First-principles data

When HfTiInC (P6₃mc) is calculated with r²SCAN, the bare conduction-electron plasma energy E_p is 3.80 eV, the smallest principal Drude plasma energy ħω_p is 1.81 eV, the lowest plasmon energy is 14.86 eV, the solar absorptance at zero transmittance is 48 %, the luminous transmittance of a 10 nm thick film is 24 % and the width of the energy range where the principal components of Re ε differ in sign is 0.00 eV.